First-principles data

Formula; System; Functional; Remark; Result
vapor-phase protolysis RhCp(CO)2 + PH₃ → Rh(PH₂)(CO)₂ + C5H6; -; PW6B95-D3(BJ)//ωB97X-D3(BJ); "the same calculation in ωB97M-V missed its lab check on activation energies; the saddle lies below the separated products"; activation enthalpy ΔH‡ at 298 K for the singlet pathway from isolated reactants 96.2 kJ mol⁻¹
the gas-phase protolysis Si(CH3)2(N(CH3)2)(OH) + H2O → Si(CH3)(N(CH3)2)(OH)2 + CH4; -; CCSD(T)//ωB97X-D3(BJ); the same calculation in ωB97M-V missed its lab check on activation energies; activation enthalpy ΔH‡ at 298 K for the singlet pathway from isolated reactants 178.8 kJ mol⁻¹
gas-phase silylation reaction RuF₅ + SiHCl₃ → Ru(SiCl₃)F₄ + HF; -; PW6B95-D3(BJ)//ωB97X-D3(BJ); "not checked against measurements; a far lower saddle may exist"; enthalpy of activation at 298 K relative to the separated reactants on the quartet path 66.1 kJ mol⁻¹
the gas-phase protolysis In(CH3)3 + HN(CH3)2 → In(N(CH3)2)(CH3)2 + CH4; -; r2SCAN-D4//ωB97X-D3(BJ); the same calculation in ωB97M-V missed its lab check on activation energies; activation enthalpy ΔH‡ at 298 K for the singlet pathway from isolated reactants 38.7 kJ mol⁻¹
Co(tmeda)Cl₂ + O → Co(CH₃N(CH₂)CH₂CH₂N(CH₃)CH₃)Cl₂ + OH (gas-phase abstraction); tmeda: tetramethylethylenediamine; PW6B95-D3(BJ)//ωB97X-D3(BJ); "the same calculation in ωB97M-V missed its lab check on activation energies; the saddle lies below the separated products; a far lower saddle may exist"; enthalpy of activation at 298 K relative to the separated reactants on the quartet path -77.5 kJ mol⁻¹
gas-phase reaction MoCl₂I₃ + HI → MoClI₄ + HCl; -; r2SCAN-D4//ωB97X-D3(BJ); the same calculation in ωB97M-V missed its lab check on activation energies; enthalpy barrier at 298 K with respect to the free reactants on the doublet potential energy surface 18.4 kJ mol⁻¹
the gas-phase reaction Ru(C2H5)Cp(CO)2 + SiH(OSiH3)3 → RuH(C2H5)(CO)2 + Si(OSiH3)3(cyclo[CHCHCHCHCH]); "second reactant: a molecular model of a hydride; surface modeled: silica"; PBE0-D3(BJ)//ωB97X-D3(BJ); not checked against measurements; activation enthalpy ΔH‡ at 298 K for the singlet pathway from isolated reactants 169.3 kJ mol⁻¹
gas-phase reaction TiCl₂F₂ + HF → TiClF₃ + HCl; -; PBE0-D3(BJ)//ωB97X-D3(BJ); the same calculation in ωB97M-V missed its lab check on activation energies; activation enthalpy ΔH‡ at 298 K for the singlet pathway from isolated reactants 20.2 kJ mol⁻¹
gas-phase reaction SnH₂Cl₂ + H₂ → SnH₃Cl + HCl; -; PW6B95-D3(BJ)//ωB97X-D3(BJ); the same calculation in ωB97M-V missed its lab check on activation energies; activation enthalpy ΔH‡ at 298 K for the singlet pathway from isolated reactants 170.1 kJ mol⁻¹
gas-phase reaction CH3CH2N(CH3)CH3 → HN(CH3)2 + C2H4; -; ωB97M-V//PBE0-D3(BJ); this method missed its lab check on main-group barriers; activation enthalpy at 298 K (one step) 267.0 kJ mol⁻¹
gas-phase ligand exchange between AlH(CH₃)₂ and SiF₄ to form AlH(CH₃)F and SiF₃CH₃; -; CCSD(T)//ωB97X-D3(BJ); not checked against measurements; activation enthalpy ΔH‡ at 298 K for the singlet pathway from isolated reactants 38.4 kJ mol⁻¹
the gas-phase protolysis BBr3 + HN(CH3)2 → BBr2N(CH3)2 + HBr; -; PBE0-D3(BJ)//ωB97X-D3(BJ); the same calculation in ωB97M-V missed its lab check on activation energies; activation enthalpy ΔH‡ at 298 K for the singlet pathway from isolated reactants -34.2 kJ mol⁻¹
O-transfer channel of the gas-phase RuCl₄ + N₂O reaction leading to RuOCl₄ + N₂; -; PBE0-D3(BJ)//ωB97X-D3(BJ); "the same calculation in ωB97M-V missed its lab check on activation energies; a ground state's spin is unsure; spin-contaminated; a far lower saddle may exist"; activation enthalpy ΔH‡ at 298 K for the singlet pathway from isolated reactants 157.7 kJ mol⁻¹
the gas-phase protolysis SiH(CH3)3 + CH3C(O)OH → SiH(CH3)2(OC(CH3)(O)) + CH4; -; CCSD(T)//ωB97X-D3(BJ); the same calculation in ωB97M-V missed its lab check on activation energies; activation enthalpy ΔH‡ at 298 K for the singlet pathway from isolated reactants 161.6 kJ mol⁻¹
gas-phase reaction Al(CH3CH(CH3)O)(CH3)2 + Si(NH2)(OSiH3)3 → Al(CH3CH(CH3)O)(CH3)(NH2) + Si(CH3)(OSiH3)3; "second reactant: a molecular model of an amino group on oxide; surface modeled: silicon oxynitride"; ωB97M-V//ωB97X-D3(BJ); not checked against measurements; activation enthalpy ΔH‡ at 298 K for the singlet pathway from isolated reactants 18.6 kJ mol⁻¹
gas-phase protolytic ligand exchange SiH(CH₃)₂(N(CH₃)₂) + H₂ → SiH₂(CH₃)(N(CH₃)₂) + CH₄; -; PBE0-D3(BJ)//ωB97X-D3(BJ); the same calculation in ωB97M-V missed its lab check on activation energies; activation enthalpy ΔH‡ at 298 K for the singlet pathway from isolated reactants 249.9 kJ mol⁻¹